{"compound": "MoSi2O7", "space_group": "Ima2", "method": "r2SCAN+U", "net magnetization [μ_B/atom]": 0.00}